Calculated properties

We ran AM05 on cubic GaMnPd₂ (space group Fm3̄m) and found that its magnetic moment is 1.04 Bohr magnetons per atom.

We ran PBEsol+SOC on tetragonal AuMn₂RhSb₂ (space group P4̄m2) and found that its magnetic moment is 1.34 Bohr magnetons per atom.

When tetragonal CrO₂S₃Sb₂ (space group I4/mmm) (ferromagnetic (101) planes stacked antiferromagnetically) is calculated with DFT (PBEsol), the magnetic moment is 0.00 Bohr magnetons per atom.

We ran BEEF-vdW on monoclinic PdTe₄V (space group Cm) and found that its magnetic moment is 0.17 Bohr magnetons per atom.

When Ni2SiO4 (space group Fd-3m) (+1% biaxial strain in the (001) plane) is calculated with DFT (PBEsol), the magnetic moment is 0.57 Bohr magnetons per atom.

We ran HISS on tetragonal Co₄CuPt₅ (space group P4/mmm) (+2% (001) biaxial strain) and found that its magnetic moment is 1.05 Bohr magnetons per atom.

We ran hybrid DFT (HSE06) on triclinic C₁₂H₃₆Cl₁₂O₆S₆Tc₃ (space group P1̄) (at 3 gigapascals) and found that its magnetic moment is 0.12 Bohr magnetons per atom.

We ran DFT (PBEsol) on IrCr2SbO8 (space group Cmmm) (-1.5% uniaxial strain along [001]) and found that its magnetic moment is 0.33 Bohr magnetons per atom.

We ran optB88-vdW on orthorhombic NpPt (space group Cmcm) and found that its magnetic moment is 1.93 Bohr magnetons per atom.

When tetragonal CrMoO₈Sm₂ (space group I4̄m2) is calculated with hybrid DFT (HSE06), the magnetic moment is 1.00 Bohr magnetons per atom.

We ran DFT (r2SCAN) on orthorhombic CoFeZr (space group Imma) and found that its magnetic moment is 0.92 Bohr magnetons per atom.

We ran DFT (PBEsol) on tetragonal Co₃IrMoNi₃ (space group P4̄m2) (remark: doubtful) and found that its magnetic moment is 0.43 Bohr magnetons per atom.

We ran DFT (PBEsol) on cubic Ag₄EuSn (space group F4̄3m) and found that its magnetic moment is 1.15 Bohr magnetons per atom.

We ran DFT-LDA on monoclinic F₃₄Fe₇Pb₇ (space group C2/m) (remark: not the ground state) and found that its magnetic moment is 0.71 Bohr magnetons per atom.

We ran DFT (PBEsol) on tetragonal AlMn₂Sn (space group P4/mmm) and found that its magnetic moment is 1.10 Bohr magnetons per atom.

We ran HISS on cubic Co₂ErZr (space group Fm3̄m) (-1.5% (110) biaxial strain) and found that its magnetic moment is 1.07 Bohr magnetons per atom.

We ran PBEsol+SOC on orthorhombic CoPt₂ (space group Immm) (spin-parallel state) and found that its magnetic moment is 0.82 Bohr magnetons per atom.

We ran DFT (PBEsol) on monoclinic Te₄V₃ (space group C2/m) (shear strain of +4.5% between the [100] and [010] directions) and found that its magnetic moment is 0.28 Bohr magnetons per atom.

We ran HLE17 on cubic LaCoO3 (space group Pm-3m) (remark: doubtful) and found that its magnetic moment is 0.32 Bohr magnetons per atom. In the lab, LaCoO3 (phase not stated) shows a saturation moment per atom of 0.14 μB (epitaxial film under tensile strain).

When tetragonal AsCaCo₂P (space group I4mm) is calculated with HISS, the magnetic moment is 0.34 Bohr magnetons per atom.

We ran WC on tetragonal Ag₂Ga₂Pr (space group I4/mmm) and found that its magnetic moment is 0.46 Bohr magnetons per atom.

We ran DFT-LDA on MnPtPdAl (space group F-43m) (at 4 GPa) and found that its magnetic moment is 0.99 Bohr magnetons per atom.

When Co2Pt2Cu3 (space group R3m) is calculated with DFT (r2SCAN), the magnetic moment is 0.57 Bohr magnetons per atom.

We ran r2SCAN+rVV10 on orthorhombic Ag₃CoNi₄ (space group Cmmm) and found that its magnetic moment is 0.54 Bohr magnetons per atom.